## Be2 Li2 P1 Sb1 [P4mm]
DFT (PBEsol) results
Debye temperature derived from elastic moduli: 380.2 K

## Be3 Hg2 S1 Se4 [R3m]
r2SCAN meta-GGA results
formation energy per atom: -0.57 eV per atom

## Li1 Pt2 Zn3 Zr3 [P6̄2m]
PET-OMAD-S (machine-learned potential) results
lowest optical phonon frequency at Γ (imaginary shown as negative): 102.4 cm^-1

## C2 Ca3 Se1 Si1 [Cmmm]
vdW-DF-C09 results
maximum zone-centre vibrational frequency of the computational cell: 1087 cm^-1

## In2 Sc3 Te6 Tl1 [C2/m]
r2SCAN meta-GGA results
formation energy per atom: -1.04 eV per atom

## Sr2Ag [I4/mmm]
DFT (PBEsol) results
remark: doubtful
DOS within ~0.2 eV of E_F: 0.937 states/eV per atom

## Cd4HgS5 [I-4]
r2SCAN meta-GGA results
density: 5.275 g/cm³
average distance from each atom to its closest neighbor: 2.546 angstrom
lattice parameter along the a axis: 9.309 angstrom
cell parameter along the c axis: 5.888 angstrom
mean distance d_avg of the 4 nearest atoms from the S site: 2.550 angstrom
measured: Cd4HgS5 (phase not stated): density = 5.492 g/cm³ (orthorhombic, calculated from X-ray cell)

## L12 TiPd₃ [Pm3̄m]
DFT (PBEsol) results
DOS within ~0.4 eV of E_F: 0.867 states/eV per atom

## Hf3Ni2Cu [P4/mmm]
HSE06 hybrid DFT results
elastic constant C33: 208.8 GPa
elastic constant C44: 37.21 GPa
isotropic Poisson ratio (VRH): 0.364
v_L (polycrystal): 4.103 km/s
polycrystalline shear wave velocity: 1.896 km/s
Debye temperature derived from elastic moduli: 250.9 K

## Au2Al2Se3S [P1]
HSE06 hybrid DFT results
calculated band gap: 1.37 eV

## La1 Li1 Te2 [R3̄m]
DFT (PBEsol) results
static ε_r: 20.2

## Ti2VMoSi4 [Pmm2]
HLE17 results
DOS within ~0.2 eV of E_F: 0.667 states/eV per atom

## Zr6AuAg [Pm-3]
r2SCAN+SOC results
formation energy per atom: -0.21 eV per atom

## AlB4N5 [R3m], at 15 GPa
r2SCAN meta-GGA results
remark: without LO-TO splitting
highest phonon wavenumber at q = 0 (without LO–TO splitting): 1311 cm^-1

## Mn3 Nb2 V1 [P4/mmm], under biaxial strain of +2% in the (110) plane
MACE-MPA-0 (machine-learned potential) results
lowest optical phonon frequency at Γ (imaginary shown as negative): 81.38 cm^-1

## C1 Pb1 Sc3 [Pm3̄m], using the Sc₃BPb cell parameters
DFT-LDA results
DOS within ~0.2 eV of E_F: 0.535 states/eV per atom